{"compound": "Nb on W's site in free-standing monolayer WSSe (Janus 2H)", "method": "r²SCAN+rVV10", "remark": "such values missed their lab check", "acceptor ionization energy (0/-) [eV]": 0.50, "trap depth Ec − Et (0/-) [eV]": 1.35, "absolute (0/-1) transition level (vacuum level = 0) [eV]": -5.17}
{"compound": "a-In–Ga–Zn–O with cation ratio In:Ga:Zn = 2:3:1", "system": "Zn atom (bonded to 5 O; 3.53 Å from the defect) at an O vacancy (charge 0; the missing O was bonded to 1 In and 3 Ga; nearest metals In at 1.8 Å, Ga at 2.0 Å, Ga at 2.3 Å, Ga at 2.3 Å and Zn at 3.5 Å)", "method": "r²SCAN", "remark": "not checked against measurements; a learned potential made the glass; with the core hole its sign may differ", "initial-state chemical shift of the Zn 1s binding energy from its mean in the defect-free film [eV]": 0.42, "defect-induced initial-state shift in the Zn 1s binding energy of the same atom [eV]": -0.17}
{"compound": "CoSi2", "space_group": "Fm-3m", "system": "copper diffusion via vacancies, Co-site substitutional–vacancy pair, vacancy also on the Co site", "method": "RPBE on r²SCAN geometries", "remark": "the same calculation in r2SCAN missed its lab check; an upper bound", "Q at fixed vacancy concentration [eV]": 2.45}
{"compound": "InGaZnO4 with an amorphous structure", "system": "Zn atom (bonded to 3 O and 1 H; to 4 O without the defect; 1.72 Å from the defect) at an O vacancy holding one H (charge +1; as H on metal; the missing O was bonded to 2 Ga and 2 Zn; nearest metals Zn at 1.7 Å, Ga at 1.7 Å, Ga at 2.3 Å, Zn at 2.6 Å and Zn at 3.6 Å)", "method": "r²SCAN", "remark": "such values missed their lab check; a learned potential made the glass", "⁶⁷Zn quadrupole coupling constant (C_Q) [MHz]": 30.0, "quadrupole asymmetry parameter η": 0.70}
{"compound": "H2O2/Rh(111)", "method": "detailed balance with unit sticking on r²SCAN+rVV10//rev-vdW-DF2", "remark": "the same calculation in rev-vdW-DF2 missed its lab check on binding energies; some starts fell apart, so it may be short-lived; the slab's lower magnetic state isn't used", "desorption rate constant at 200 °C, log10(k/s⁻¹)": 7.4, "desorption rate constant at 300 °C, log10(k/s⁻¹)": 8.8, "desorption rate constant at 400 °C, log10(k/s⁻¹)": 9.7}
{"compound": "p(2×2) asymmetric-dimer reconstruction of clean Si(100)", "system": "N atom (in C8H24N4Ta; bonded to 2 C and Ta; one of 3 alike) of reacted Ta(NMe2)5 (split into C6H18N3Ta (on Si) and 2 × C2H6N (on Si)), areal coverage of 0.85 per square nanometer", "method": "PBEsol ΔSCF on r²SCAN+rVV10 geometries", "remark": "not checked against measurements; other products may be lower", "core-level N 1s binding-energy shift (relative to N bonded to 2 C and Ta in gaseous Ta(NMe2)5, the mean over its unlike such atoms) [eV]": 1.36}
{"compound": "a-GaZnO (Ga:Zn = 2:1)", "system": "O atom (bonded to 2 Ga and 1 Zn; 2.68 Å from the defect) at interstitial H (charge -1; as H on metal; nearest metals Zn at 1.6 Å, Zn at 1.7 Å, Zn at 2.4 Å, Zn at 2.8 Å and Ga at 3.5 Å)", "method": "HSE06 on r²SCAN geometries", "remark": "such values missed their lab check; a learned potential made the glass; usually not the lowest form at this charge; includes a lasting rearrangement of the glass", "¹⁷O C_Q [MHz]": 4.29}
{"compound": "gaseous RhF3", "method": "PBE0-D3(BJ)", "electric dipole moment [D]": 2.39, "energy of the highest-lying occupied molecular orbital [eV]": -9.05, "calculated ΔE_HOMO-LUMO [eV]": 3.88, "ZPVE [kJ/mol]": 15.4, "molar entropy under standard conditions of pressure, 298 K [J/(mol K)]": 317, "ω of the strongest IR band (harmonic) [cm⁻¹]": 727}
{"compound": "the gas-phase dissociation Hf(vinyl)(OMe)3⁻ → Hf(vinyl)(OMe)2 + OCH3⁻", "method": "ωB97M-V//ωB97X-D3(BJ)", "remark": "not checked against measurements; the ion is at best metastable", "energy of dissociation at 0 K [eV]": 3.18}
{"compound": "gaseous GeCl2(NMe2)2", "system": "name: dichlorobis(dimethylamino)germane", "method": "binary-encounter-Bethe (BEB) theory on Hartree-Fock orbitals with an ωB97M-V threshold", "remark": "not checked against measurements", "total electron-impact ionization cross section Q_ion(70 eV) [Å²]": 23.6, "total electron-impact ionization cross section Q_ion(100 eV) [Å²]": 23.0, "total electron-impact ionization cross section Q_ion(200 eV) [Å²]": 18.2, "total electron-impact ionization cross section Q_ion(500 eV) [Å²]": 10.6, "total electron-impact ionization cross section Q_ion(1000 eV) [Å²]": 6.43}
{"compound": "interstitial N atom at the Σ5 (210)[001] symmetric tilt boundary of fluorite-structured NiSi2", "system": "energetically preferred interstitial position, 1.30 nm² of boundary area per solute atom", "method": "r²SCAN", "remark": "not checked against measurements", "ΔE_seg (bulk interstitial reference in NiSi2, negative = segregation favored) [eV]": -2.69}
{"compound": "bare Co(0001) substrate", "system": "ordered monolayer of the carboxylic acid C5H10O2 (R-COOH → RCOO* + ½ H2, R = butyl)", "method": "BEEF-vdW on rev-vdW-DF2 geometries", "remark": "this kind of calculation missed its lab check", "most favourable monolayer density in terms of energy per molecule (of 3.81, 4.76 and 5.44) [molecules/nm²]": 4.76}
{"compound": "reaction NH3* → NH2* + H* on Ru(0001) precovered with 1.9 chd per nm²", "system": "1.59 nm² cell, chd: 1,3-cyclohexadiene", "method": "r²SCAN+rVV10//rev-vdW-DF2", "remark": "the same calculation in rev-vdW-DF2 missed its lab check on clean surfaces' barriers; any barrier to entering the layer is left out", "Ea,app (from the gas-phase reactant) [eV]": 0.32}
{"compound": "OH-covered Cu2O(100) (5.6 bridging OH per nm²), a model for native Cu oxide", "system": "bis(ethylcyclopentadienyl)ruthenium adsorbed on a full inhibitor layer of bis(dimethylamino)dimethylsilane (bound by SiMe2(NMe2)2 + H* → SiC4H12N* + C2H7N; 1.4 per nm²), less one molecule per cell,, surface cell area 1.43 nm²", "method": "optB88-vdW//r²SCAN+rVV10", "remark": "not checked against measurements", "molecular ΔE_ads (negative for binding) [eV]": -1.44}
{"compound": "ZnO", "space_group": "P63mc", "system": "1/6⟨2-203⟩ Frank–Shockley partial, b = 1/6⟨2-203⟩, ξ = ⟨11-20⟩, SF plane (0001), best core geometry from the search, dipole configuration under periodic boundary conditions, core spacing 13 Å", "method": "r²SCAN", "remark": "not checked against measurements", "d_min(Zn-O) at the O core [Å]": 1.86, "max. Zn-O bond length, O core [Å]": 2.13}
{"compound": "a-In–Ga–Zn–O with cation ratio In:Ga:Zn = 1:1:2", "system": "O atom (neighbours Zn at 1.88 Å (which has 3 O), Zn at 2.09 Å (4 O), In at 2.13 Å (5 O), In at 2.26 Å (6 O); 2.23 Å from the defect) at an O vacancy (charge +2; the missing O was bonded to 1 Ga and 2 Zn; nearest metals Zn at 1.9 Å, Zn at 2.1 Å, Ga at 2.6 Å, Ga at 3.1 Å and Zn at 3.2 Å)", "method": "LAK with a full core hole on r²SCAN geometries", "remark": "such values missed their lab check; a learned potential made the glass", "chemical shift of the O K absorption edge onset vs. the same atom with the defect absent [eV]": 0.08, "O K-edge absorption centroid shift relative to the same atom without the defect [eV]": -0.03}
{"compound": "rearranged NH2- and NH-terminated amorphous Si3N4 surface at an adsorbed HF coverage of 3.4 nm⁻²", "system": "reaction HF(g) → HF(surface, split or whole), 1.16 nm² supercell", "method": "HSE06//r²SCAN+rVV10", "remark": "not checked against measurements; a rebuilt layer, which a real surface needn't reach; its edge-sharing tetrahedra may be unusually reactive; one patch of a glass that a learned potential made", "ΔEr averaged over coverage from 0 to this value [eV]": -1.86, "avg. reaction energy, initial coverage 1.7 nm⁻², final coverage as stated [eV]": -1.26}
{"compound": "shorted metal-ferroelectric-metal structure of Pca2_1 Hf0.5Zr0.5O2(001) with Ti-terminated TiN(111) as top and bottom electrodes", "system": "tFE = 8 cation layers, ordered cations, B1-TiN strained to the FE lattice, abrupt monodomain model, P vs. cubic fluorite", "method": "TASK on r²SCAN+rVV10 geometries", "remark": "not checked against measurements; the film became distorted at an interface", "out-of-plane electric field Ez inside the film (negative if antiparallel to P) [MV/cm]": -2.5}
{"compound": "cleavage of the Si–O bond by H3PO4 in water for the Si(OSiH3)2(OH)-OSiH3 cluster model of SiO2", "system": "extra explicit H2O: 3, etchant: 1 M, path: second alternative to the lowest found, mechanism: associative", "method": "PBE0-D3(BJ)/SMD//B3LYP-D4", "remark": "this method missed its lab check", "activation free energy at 25 °C (largest rise from the reactants or any earlier minimum) [kJ/mol]": 87.5}
{"compound": "HF2⁻-mediated Si–N bond breaking in the Si(NH2)3-N(SiH3)2 cluster model of silicon nitride in water", "system": "plus 3 explicit H2O, etchant conc. 1 M, proceeding associatively", "method": "r²SCAN-D4/SMD//B3LYP-D4", "remark": "this method missed its lab check; probably overstates the barrier, as another protonated group would leave first; ωB97M-V's Si-N barriers are far below those from measured etch rates", "activation free energy at 25 °C (largest rise from the reactants or any earlier minimum) [kJ/mol]": 77.5, "log10 of the pseudo-first-order Eyring rate constant per bond in s⁻¹ at 25 °C and 1 mol/L etchant": -0.8}
{"compound": "tetragonal ZrO2 (P42/nmc) whose cation sites are 3.12% Gd and 3.12% Sc and whose O sites are 1.56% vacant for charge compensation", "system": "zero external stress, random alloy modelled by one Zr30GdScO63 SQS", "method": "r²SCAN+rVV10", "remark": "not checked against measurements", "Hill bulk modulus, BH [GPa]": 188, "G_VRH [GPa]": 70}
{"compound": "iron–zirconium neutral-atom pair in isolation", "system": "pair energy minus the sum of the isolated-atom energies, lowest state found", "method": "scalar-relativistic Hartree-Fock", "remark": "not checked against measurements", "interatomic potential energy U(r) at r = 0.6 Å [eV]": 951.0, "interatomic potential energy U(r) at r = 0.7 Å [eV]": 533.0, "interatomic potential energy U(r) at r = 0.8 Å [eV]": 295.4, "interatomic potential energy U(r) at r = 0.9 Å [eV]": 169.9, "interatomic potential energy U(r) at r = 1 Å [eV]": 101.3, "interatomic potential energy U(r) at r = 1.1 Å [eV]": 62.12}
{"compound": "gas-phase ion-pair dissociation e⁻ + COF2 → FCO⁺ + F⁻ + e⁻", "method": "ωB97M-V//ωB97X-D3(BJ)", "remark": "not checked against measurements", "0 K thermochemical limit for the reaction [eV]": 11.23}
{"compound": "Ta at the Mo/TiN coincidence phase boundary, (110) plane of Mo against the N-terminated (111) plane of TiN", "system": "solute on the most open Mo site, one per 0.98 nm², 14:13 cell match, 0.8° rotation, TiN strain 0.2% and -2.7%", "method": "r²SCAN", "remark": "not checked against measurements; an idealized interface, with no sites tried inside the TiN", "segregation energy relative to a substitutional site in bulk Mo (negative = favorable segregation) [eV]": 0.04}
{"compound": "wurtzite GaN", "space_group": "P63mc", "system": "Cr on Ga's site, charge 0, spin 3/2, about C1 symmetry, nucleus: Ga with 4 N at 1.92 to 1.95 Å, 3.23 Å from the atom with the most spin", "method": "PBEsol on HSE06 geometries", "remark": "the isotropic part lacks core polarization", "isotropic hyperfine parameter a(⁶⁹Ga) [MHz]": 46.6, "dipolar hyperfine coupling T(⁶⁹Ga) (A∥ = A_iso + 2T) [MHz]": 1.28}
{"compound": "gas-phase reaction Ni(CH2CHCH2)Cp → Ni + cyclo[CH(CH2CHCH2)CHCHCHCH]", "method": "transition-state theory on ωB97M-V//PBE0-D3(BJ) with Lindemann falloff", "remark": "this method missed its lab check on main-group rates; the saddle lies below the separated products; unsure, as CCSD(T) disagrees; a ground state's spin is unsure; the products need a change of spin", "log10 of the upper limit to the rate constant in s⁻¹ at 300 °C in 100 Pa of N2": -10.7}
{"compound": "amorphous In2O3", "system": "reaction In-O + H2O → In-OH + H-O of one molecule with one In-O bond, at one 2.07 Å bond picked for a low transition state and for a low product, with the attacked In bonded to 5 O, and the leaving O to 3 In at angles of 90° and 143° to the bond", "method": "r²SCAN on r²SCAN+rVV10 geometries", "remark": "not checked against measurements; a learned potential made the glass; other bonds change too; the search is unsure in glasses with a metal", "initial-state energy (molecule next to the bond) referenced to the free gas and the bare glass [eV]": 0.41}
{"compound": "a-InGaO (In:Ga = 1:1)", "system": "H atom (nearest O at 0.968 and 2.16 Å; its O has Ga at 2.15 Å (which has 5 O), Ga at 2.17 Å (5 O), In at 2.31 Å (5 O)) at interstitial H (charge 0; as a hydroxyl; nearest metals Ga at 2.4 Å, Ga at 2.6 Å, In at 2.7 Å, In at 2.8 Å and Ga at 2.8 Å)", "method": "HSE06 on r²SCAN geometries", "remark": "a learned potential made the glass; this form is never the stable one in HSE06", "l = 0 component of the spin population in the atom's PAW augmentation sphere [electrons]": -0.001}
{"compound": "silicon–indium neutral-atom pair in isolation", "system": "pair energy minus the sum of the isolated-atom energies, lowest state found", "method": "scalar-relativistic CCSD(T)", "remark": "not checked against measurements", "interatomic potential energy U(r) at r = 0.25 Å [eV]": 7425.7, "interatomic potential energy U(r) at r = 0.3 Å [eV]": 4938.3, "interatomic potential energy U(r) at r = 0.35 Å [eV]": 3438.5, "interatomic potential energy U(r) at r = 0.4 Å [eV]": 2421.2, "interatomic potential energy U(r) at r = 0.45 Å [eV]": 1740.2, "interatomic potential energy U(r) at r = 0.5 Å [eV]": 1282.9}
{"compound": "otherwise H-passivated Si(110) surface", "system": "reaction SiH2CH3* → SiH* + CH4(g) (elimination from an adsorbed fragment; the group's CH3 leaves with one of its own H atoms) at two bonded surface atoms (Ge-SiH2CH3 and Ge-H), 1.25 nm² supercell", "method": "transition-state theory on RPBE//r²SCAN+rVV10", "remark": "not checked against measurements", "log10 of the rate constant in s⁻¹ from the start of the path at 400 °C": -5.8, "log10 of the rate constant in s⁻¹ from the start of the path at 600 °C": -1.3, "log10 of the rate constant in s⁻¹ from the start of the path at 800 °C": 1.5, "log10 of the rate constant in s⁻¹ from the start of the path at 1000 °C": 3.4}
{"compound": "AlMe3 adsorbed on hydroxylated anatase TiO2(001), with 4.7 terminal OH per nm²", "system": "adsorbed without dissociation, 0.78/nm²", "method": "ωB97M-V//r²SCAN+rVV10", "remark": "not checked against measurements; the real surface's reconstruction is left out; at best metastable, as a reacted form is lower in r2SCAN+rVV10", "adsorption energy referenced to ½ (AlMe3)2 [eV]": -0.85}
{"compound": "the aqueous equilibrium [Ga(H2O)6]³⁺ + C2H2N3⁻ ⇌ [Ga(C2H3N3)(OH)(H2O)4]²⁺ + H2O", "system": "ligand, in any protonation state: 1,2,4-triazole", "method": "r²SCAN-D4/SMD//B3LYP-D4 with 12 explicit outer waters", "remark": "the same calculation in ωB97M-V/SMD missed its lab check; the method's mean absolute error on like measurements is 1.9 log units", "base-10 logarithm of the binding constant K at 25 °C": 8.2}